We ran WC on the (110) facet of CrIrGa<sub>2</sub> intermetallic [Fm-3m] (t<sub>film</sub> = 10.7 Å) and found that its workfunction is 4.77 eV.

We ran HSEsol on a (110)-oriented GaAlNAs surface [P222<sub>1</sub>] (t<sub>film</sub> = 7.1 Å) and found that its calculated band gap E<sub>g</sub> is 1.41 eV.

When Nb<sub>5</sub>S<sub>4</sub> (niobium sulfide) [I4/m] is calculated with r2SCAN meta-GGA, the density of electronic states g(E) within roughly 0.4 eV on either side of the Fermi level is 0.474 states/eV per atom.

We ran mBEEF on Ni<sub>Mo</sub> (q = 0) in MoNi<sub>2</sub>Si<sub>2</sub> (molybdenum nickel silicide) [P4/mbm] (supercell of 30 atoms) and found that its density of electronic states g(E) within roughly 0.4 eV on either side of the Fermi level is 0.267 states/eV per atom.

We ran HISS on S<sub>Te</sub> (next to 1 Ge and 2 Sb) in a sheet of GeSbTe<sub>3</sub> (S doping level: 4.17%) and found that its density of electronic states g(E) within roughly 0.4 eV on either side of the Fermi level is 0.406 states/eV per atom.

When the (11-20) surface of CrTi2ZrN4 [R3m] (6.1 Å film) is calculated with HSE06 hybrid DFT (remark: doubtful: this k-mesh is coarse for a metal), the workfunction is 3.12 eV.

When Sr<sub>3</sub>Al<sub>2</sub>MoO<sub>9</sub> (strontium aluminum molybdenum oxide) [P-3m1] is calculated with PET-OMat-S+D3(BJ) (machine-learned potential), the incompressibility is 161 GPa.

We ran HSE12 on the (001) facet of BaSn<sub>2</sub>O<sub>3</sub> (barium tin oxide) [Imma] (t<sub>film</sub> = 10.3 Å) and found that its ionization potential (IP) is 4.80 eV.